{"compound": "YAlO2S", "space_group": "P4mm", "system": "-2.4% biaxial strain in the (001) plane", "method": "LAK", "median ħω of optical transitions [eV]": 8.896}
{"compound": "C12H12N2Se2", "space_group": "#2", "method": "HSE06+D3", "calculated smallest valence-to-conduction band gap at the same k-point [eV]": 3.044}
{"compound": "CuInSn6", "space_group": "#148", "method": "r2SCAN", "remark": "doubtful: it relaxed to a cell whose proportions differ from the given one's by over 8%", "volume [Å³ per atom]": 26.2}
{"compound": "Cu2HgGeS2Se2", "space_group": "Fmm2", "method": "SevenNet-0 (machine-learned potential)", "remark": "without LO-TO splitting", "highest optical phonon frequency at Γ [cm-1]": 305}
{"compound": "Sc4AgGa2In", "space_group": "R-3m", "system": "at 4 GPa", "method": "r2SCAN", "calculated band gap [eV]": 0.00}
{"compound": "Ba3Ag2Sb4", "space_group": "#12", "system": "+3% shear strain between [001] and [010]", "method": "r2SCAN", "elastic strain energy [meV/atom]": 1.216, "τ [GPa]": 0.387}
{"compound": "BeHgZn2Se4", "space_group": "#160", "system": "+2% uniaxial strain along [0001]", "method": "PBEsol", "calculated band gap [eV]": 0.23}
{"compound": "GdSiO", "space_group": "#12", "method": "PBEsol", "volume [Å³ per atom]": 17.3}